Simulation summary

Fr2Se2S (Cmc21) was studied in r2SCAN (remark: doubtful: the cell and its end members may not have kept one structure), where its energy of mixing from Fr2Se3 and Fr2S3 in the Cmc21 structure equals 26.86 meV/atom.